We ran r2SCAN on PbSi7C2 (#8) and found that its density ρ is 4.084 g/cm^3, its mean nearest-neighbour distance is 2.123 Å, its unit cell dimension a is 12.12 Å, its lattice parameter b is 3.648 Å, its length of lattice vector c is 8.942 Å and its β (conventional cell) is 118.3 degrees.
We ran r2SCAN on intermetallic Sc5Rh4Pd (#123) and found that its density ρ is 7.297 g/cm^3, its mean nearest-neighbour distance is 2.789 Å, its unit cell dimension a is 3.200 Å, its length of lattice vector c is 16.51 Å and its ⟨d_NN⟩ (Rh site, 8-fold coordination) is 2.790 Å.
When intermetallic MnIrCuZn (#216) is calculated with PBEsol (remark: not the ground state), the density ρ is 11.98 g/cm^3, the mean nearest-neighbour distance is 2.568 Å, the unit cell dimension a is 5.930 Å and the ⟨d_NN⟩ (Mn site, 8-fold coordination) is 2.568 Å.
When intermetallic FeCo2Rh (#139) is calculated with PBEsol, the density ρ is 9.985 g/cm^3, the mean nearest-neighbour distance is 2.523 Å, the unit cell dimension a is 3.568 Å, the length of lattice vector c is 7.228 Å and the minimum pair distance r_min around Rh sites is 2.523 Å.
We ran PBEsol on intermetallic AgHg2LaBi2 (#164) and found that its density ρ is 11.41 g/cm^3, its mean nearest-neighbour distance is 3.098 Å, its unit cell dimension a is 5.013 Å, its length of lattice vector c is 7.127 Å and its ⟨d_NN⟩ (Hg site, 7-fold coordination) is 3.169 Å.
When Ag3CuY4Te8 (silver copper yttrium telluride) (#81) is calculated with r2SCAN, the density ρ is 5.075 g/cm^3, the mean nearest-neighbour distance is 2.795 Å, the unit cell dimension a is 6.535 Å, the length of lattice vector c is 13.51 Å and the ⟨d_NN⟩ (Y site, 4-fold coordination) is 2.952 Å.
We ran HSE06 on ordered Ge0.9Sn0.1 (#82) and found that its density ρ is 5.346 g/cm^3, its mean nearest-neighbour distance is 2.479 Å, its unit cell dimension a is 9.119 Å, its length of lattice vector c is 5.770 Å and its ⟨d_NN⟩ (Sn site, 4-fold coordination) is 2.623 Å.
We ran HSE06 on Ba2OSe (P4/nmm) and found that its density ρ is 5.209 g/cm^3, its unit cell dimension a is 4.922 Å and its d_avg (Ba site to first-shell neighbours) is 2.583 Å.
We ran PBEsol on NbPdNi2Si4 (niobium palladium nickel silicide) (#6) and found that its density ρ is 6.778 g/cm^3, its mean nearest-neighbour distance is 2.345 Å, its unit cell dimension a is 5.289 Å, its lattice parameter b is 3.609 Å, its length of lattice vector c is 5.613 Å and its β (conventional cell) is 101.2 degrees.
When intermetallic Nb3Co8Zn (#156) is calculated with PBEsol, the density ρ is 9.412 g/cm^3, the mean nearest-neighbour distance is 2.428 Å, the unit cell dimension a is 4.671 Å, the length of lattice vector c is 7.616 Å and the d_avg (Co site to first-shell neighbours) is 2.526 Å.
We ran r2SCAN on InBi (P42/mnm) and found that its density ρ is 6.603 g/cm^3, its mean nearest-neighbour distance is 2.913 Å, its unit cell dimension a is 8.244 Å, its length of lattice vector c is 4.793 Å and its ⟨d_NN⟩ (Bi site, 4-fold coordination) is 2.932 Å.
When Ir3SiO8 (#71) is calculated with r2SCAN, the density ρ is 10.19 g/cm^3, the mean nearest-neighbour distance is 1.856 Å, the unit cell dimension a is 6.069 Å, the lattice parameter b is 6.258 Å, the length of lattice vector c is 6.287 Å and the ⟨d_NN⟩ (Si site, 6-fold coordination) is 1.814 Å.
We ran r2SCAN on intermetallic Y2NbCu6 (#191) and found that its density ρ is 7.541 g/cm^3, its mean nearest-neighbour distance is 2.584 Å, its unit cell dimension a is 7.441 Å, its length of lattice vector c is 2.994 Å and its ⟨d_NN⟩ (Nb site, 12-fold coordination) is 2.852 Å.
We ran r2SCAN on Nb4TiC5 (R-3m) and found that its density ρ is 7.212 g/cm^3, its mean nearest-neighbour distance is 2.222 Å, its unit cell dimension a is 3.151 Å, its length of lattice vector c is 38.52 Å and its ⟨d_NN⟩ (Nb site, 6-fold coordination) is 2.234 Å.
When intermetallic NbCrW (#115) is calculated with r2SCAN, the density ρ is 11.64 g/cm^3, the mean nearest-neighbour distance is 2.593 Å, the unit cell dimension a is 5.135 Å, the length of lattice vector c is 7.111 Å and the ⟨d_NN⟩ (Nb site, 16-fold coordination) is 3.024 Å.
We ran PBEsol on CsAg2PS4 (#121) and found that its density ρ is 4.520 g/cm^3, its mean nearest-neighbour distance is 2.342 Å, its unit cell dimension a is 6.620 Å, its length of lattice vector c is 8.514 Å and its ⟨d_NN⟩ (Cs site, 8-fold coordination) is 3.362 Å.
We ran PBEsol on Li3NpS4 (lithium neptunium sulfide) (#69) and found that its density ρ is 4.491 g/cm^3, its mean nearest-neighbour distance is 2.537 Å, its unit cell dimension a is 7.413 Å, its lattice parameter b is 10.23 Å, its length of lattice vector c is 15.06 Å and its ⟨d_NN⟩ (S site, 6-fold coordination) is 2.614 Å.
We ran PBEsol on HfPtO4 (hafnium platinum oxide) (#65) and found that its density ρ is 10.43 g/cm^3, its mean nearest-neighbour distance is 2.011 Å, its unit cell dimension a is 6.572 Å, its lattice parameter b is 6.637 Å, its length of lattice vector c is 3.194 Å and its ⟨d_NN⟩ (Hf site, 6-fold coordination) is 2.066 Å.
We ran r2SCAN on CuAgSe3 (C2) and found that its density ρ is 6.253 g/cm^3, its mean nearest-neighbour distance is 2.474 Å, its unit cell dimension a is 13.71 Å, its lattice parameter b is 4.014 Å, its length of lattice vector c is 9.737 Å and its β (conventional cell) is 125.9 degrees.
When UFe4Si4 (uranium iron silicide) (#87) is calculated with PBEsol (remark: not the ground state), the density ρ is 8.048 g/cm^3, the mean nearest-neighbour distance is 2.319 Å, the unit cell dimension a is 7.580 Å, the length of lattice vector c is 4.121 Å and the ⟨d_NN⟩ (Si site, 4-fold coordination) is 2.259 Å.
When mercury(II) sulfide (HgS) (#156) is calculated with r2SCAN, the density ρ is 7.378 g/cm^3, the mean nearest-neighbour distance is 2.571 Å, the unit cell dimension a is 4.200 Å, the length of lattice vector c is 68.57 Å and the ⟨d_NN⟩ (Hg site, 4-fold coordination) is 2.572 Å. As measured, HgS (phase not stated) has a density of 7.73 g/cm³.
We ran r2SCAN on Sc5Sb4Se (#87) and found that its density ρ is 5.352 g/cm^3, its mean nearest-neighbour distance is 2.868 Å, its unit cell dimension a is 9.176 Å, its length of lattice vector c is 5.828 Å and its ⟨d_NN⟩ (Sb site, 6-fold coordination) is 2.918 Å.
We ran PBEsol on Li2CdGeS4 (I-42m) and found that its density ρ is 3.244 g/cm^3, its mean nearest-neighbour distance is 2.313 Å, its unit cell dimension a is 5.492 Å and its ⟨d_NN⟩ (Li site, 4-fold coordination) is 2.400 Å.
When intermetallic Pt3Sn (#225) is calculated with PBEsol, the density ρ is 17.95 g/cm^3, the mean nearest-neighbour distance is 2.765 Å, the unit cell dimension a is 6.386 Å and the ⟨d_NN⟩ (Pt site, 8-fold coordination) is 2.765 Å.